Calculated properties

Fe3Co2Ni7 (space group #5) by HSE -> computed band gap Eg 0.00 eV
Sn7S2Se2Te3 (space group #12), [100] axis strained uniaxially by -3% by HSE -> computed band gap Eg 0.00 eV
ZnHgSSe (space group #156), -1.5% (10-10) biaxial strain by HSE -> computed band gap Eg 1.24 eV
W2TiS5Te (space group #8), -1% (001) biaxial strain by HSE06+D3 -> computed band gap Eg 0.78 eV
Ni5GaSe2 (space group #139), -1% (001) biaxial strain by PBEsol+DMFT -> computed band gap Eg 0.00 eV
Ta2W3Co4 (space group #164) by PBEsol+DMFT -> computed band gap Eg 0.00 eV
Mg5Se4Te (space group I4/m) by GW (G₀W₀@r2SCAN) -> computed band gap Eg 2.84 eV
CuSnBi (space group #166), same cell size and shape as NiSnBi by HSE06+D3(BJ) -> computed band gap Eg 0.00 eV